{"formula": "Hf2Ti5IrSi8", "sg": "Pm, monoclinic", "case": "(010) in-plane biaxial strain of +2.4%", "xc": "PET-OMat-S (machine-learned potential)", "energy relative to the unstrained structure [meV atom⁻¹]": 12.84, "direction-averaged in-plane stress σ_ip (positive for tension) [GPa]": 5.199}
{"formula": "Sn2TiTaO6", "sg": "Pmm2, orthorhombic", "case": "(001)-plane biaxial strain: +2%, cell clamped out of plane", "xc": "r²SCAN", "electronic DOS in a window of about ±0.2 eV centered on the Fermi energy [states/eV per atom]": 0.264, "energy relative to the unstrained structure [meV atom⁻¹]": 9.900, "direction-averaged in-plane stress σ_ip (positive for tension) [GPa]": 6.216}
{"formula": "In2GaP2As", "sg": "Imm2, orthorhombic", "case": "(001) in-plane biaxial strain of +1.5%", "xc": "WC", "energy relative to the unstrained structure [meV atom⁻¹]": 2.941, "direction-averaged in-plane stress σ_ip (positive for tension) [GPa]": 1.360}
{"formula": "CuSn4", "sg": "Ccce, orthorhombic", "case": "(001) in-plane biaxial strain of +2%", "xc": "CHGNet 0.3.0 (machine-learned potential)", "average volume per atom [A^3/atom]": 25.1}
{"formula": "ordered CdSe0.2Te0.8", "sg": "C2/m, monoclinic", "xc": "GGA-PBE", "density [g/cm3]": 6.847, "average distance from each atom to its closest neighbor [Å]": 2.947, "lattice parameter a [Å]": 14.32, "lattice parameter b [Å]": 4.247, "c lattice constant [Å]": 10.57, "conventional unit-cell parameter β [°]": 119.7}
{"formula": "Ba2TiSnO6", "sg": "Fm-3m, cubic", "case": "P = 6 GPa", "xc": "HSE06", "calculated band gap E_g [eV]": 4.80}
{"formula": "ZrSnS4", "case": "nanosheet", "xc": "GGA-PBE", "IP [eV]": 6.52}
{"formula": "Hf2S2SeTe", "sg": "P3m1", "case": "-1.2% biaxial strain in the (0001) plane", "xc": "PBE+D3(BJ)", "calculated band gap E_g [eV]": 0.00}
{"formula": "Hf2TiN3", "sg": "P-3m1", "xc": "GGA-PBE", "electronic DOS in a window of about ±0.2 eV centered on the Fermi energy [states/eV per atom]": 0.354}
{"formula": "MgCdZnO3", "sg": "Imm2, orthorhombic", "case": "uniaxially strained by -3% along [100]", "xc": "PBE0@PBE", "calculated band gap E_g [eV]": 2.90}
{"formula": "wurtzite aluminum antimonide", "experimental value": "AlSb (sphalerite, F-43m): band gap 1.6 eV (298 K)", "xc": "GGA-PBEsol", "calculated band gap E_g [eV]": 0.99}
{"formula": "diamond-cubic germanium", "sg": "Fd-3m, cubic", "experimental value": "microindentation hardness 7.644 GPa, longitudinal speed of sound 5400 m/s, transverse speed of sound 3.26 km/s, Debye temperature 370 K (diamond)", "xc": "GFN1-xTB (tight binding)", "Vickers hardness (empirical model) [GPa]": 5.046, "longitudinal sound speed in the polycrystalline material [km s⁻¹]": 4.801, "shear sound speed (polycrystalline) [km s⁻¹]": 2.599, "Debye temperature Θ_D from the average sound velocity [K]": 297.8}